First-principles data

transition-state theory on optB88-vdW//r2SCAN+rVV10 (no better than guessing on published processes) predicts that the initial uptake of MoCl5 after the inhibitor (dimethylamino)trimethylsilane (100 Pa; a layer with a one-molecule gap in each cell wherever it stays) on bare Mo(110) versus amorphous SiO2 with 4.1 F per nm² (gas-phase precursor at a pressure of 10 Pa) (remark: r2SCAN+rVV10 missed its lab check on sticking probabilities; first steps on ideal surfaces, not a film's selectivity; one patch of a glass that a learned potential made; the limits are for a further step that takes 1 s or no time; the slab has a lower form; this approach missed its lab check on selectivity; uptake on Mo(110) may be too high; uptake on fluorinated SiO2 is rough) has a lower limit of log10 of the uptake rate on Mo(110) over that on fluorinated SiO2 (250 °C) of 9.8, a lower limit of log10 of the uptake rate on Mo(110) over that on fluorinated SiO2 (400 °C) of 8.8, a lower limit of log10 of the uptake rate on Mo(110) over that on fluorinated SiO2 (550 °C) of 8.0, a upper limit of log10 of the uptake rate on Mo(110) over that on fluorinated SiO2 (250 °C) of 13.0, a upper limit of log10 of the uptake rate on Mo(110) over that on fluorinated SiO2 (400 °C) of 14.1 and a upper limit of log10 of the uptake rate on Mo(110) over that on fluorinated SiO2 (550 °C) of 14.9.